Simulation summary

[PBE] InGa2Al2SbAs4 in Cm, No. 8: excess enthalpy over a mechanical mixture of Cm InGa2Al2Sb5 and Cm InGa2Al2As5 = 12.48 meV per atom
[PBE] InGa2Al2Sb2As3 in Cm, No. 8: excess enthalpy over a mechanical mixture of Cm InGa2Al2Sb5 and Cm InGa2Al2As5 = 13.46 meV per atom